Te2Cl (Pnma): calculated and measured properties

Density
- calculated, HSEsol: 5.21 g/cm³
- calculated, r²SCAN: 4.87 g/cm³
- calculated, r²SCAN+rVV10: 5.15 g/cm³
- expt.: 5.08 g/cm³ (single crystal, X-ray)